First-principles data

Y4Zr3O12 in P-1, (111) surface / r2SCAN meta-GGA (remark: on (111), O next to Y, H to O) / E_ads(dissociated H2O, adjacent fragments, this run's functional): -0.89 eV
(001) scheelite-type ZrGeO4 surface / r2SCAN meta-GGA (remark: on (001), O next to Zr, H to O) / E_ads(dissociated H2O, adjacent fragments, this run's functional): -0.77 eV